DFT results

Compound; Functional; Remark; Relaxed-ion inverse interface capacitance [m²/F]; Relaxed-ion EOT penalty [angstrom]
niobium pentoxide (100) (C2/c) on top of ML molybdenum disulfide; r2SCAN+rVV10; "it rests on a soft mode; an idealized interface; this method failed its lab check"; 8.0; 2.8
R-3c AlF3(10-14) on Fm-3m Pt(110); r2SCAN+rVV10; "an idealized interface; this method failed its lab check"; -3.7; -1.3
beryllium oxide (11-20) (P63mc) on top of tantalum carbide (100) (Fm-3m); r2SCAN+rVV10; "an idealized interface; this method failed its lab check"; 0.6; 0.2
gallium oxide (01-12) (R-3c) on top of ruthenium(10-11) (P63/mmc); r2SCAN+rVV10; "an idealized interface; this method failed its lab check"; -1.8; -0.6
tellurium dioxide (101) (P41212) on top of cobalt(10-11) (P63/mmc); r2SCAN+rVV10; "an idealized interface; this method failed its lab check"; -1.5; -0.5
P4/nmm LaOF(001) on Fm-3m ZrN(100); r2SCAN+rVV10; "an idealized interface; this method failed its lab check"; -0.1; 0.0
R-3c LaAlO3(10-14), distorted by relaxation, on P42/mnm RuO2(100); r2SCAN+rVV10; "an idealized interface; this method failed its lab check"; 1.1; 0.4
zirconia(110) (Fm-3m) (distorted by relaxation) on top of molybdenum dioxide (100) (P42/mnm); r2SCAN+rVV10; "it rests on a soft mode; an idealized interface; this method failed its lab check"; 1.3; 0.4
lanthanum oxyfluoride (001) (P4/nmm) on top of palladium(100) (Fm-3m); r2SCAN+rVV10; "an idealized interface; this method failed its lab check"; -0.2; -0.1
calcium zirconate (100) (Pnma) on top of iridium oxide (100) (P42/mnm); r2SCAN+rVV10; "an idealized interface; this method failed its lab check"; 1.1; 0.4
Cmc21 Si2N2O(010) on Fm-3m Ni(111); r2SCAN+rVV10; "an idealized interface; this method failed its lab check"; -1.7; -0.6
magnesium fluoride (101) (P42/mnm) on top of molybdenum dioxide (100) (P42/mnm); r2SCAN+rVV10; "an idealized interface; this method failed its lab check"; 0.9; 0.3
AlGaN2(010) (Pmc21) on top of rhodium(100) (Fm-3m); r2SCAN+rVV10; "an idealized interface; this method failed its lab check"; -1.1; -0.4
calcium zirconate (100) (Pnma) on top of iridium(100) (Fm-3m); r2SCAN+rVV10; "an idealized interface; this method failed its lab check"; 0.0; 0.0
magnesium oxide (100) (Fm-3m) on top of nickel monoaluminide (110) (Pm-3m); r2SCAN+rVV10; "an idealized interface; this method failed its lab check"; -1.5; -0.5
lanthanum oxyfluoride (100) (P4/nmm) on top of nickel(110) (Fm-3m); r2SCAN+rVV10; "an idealized interface; this method failed its lab check"; 0.6; 0.2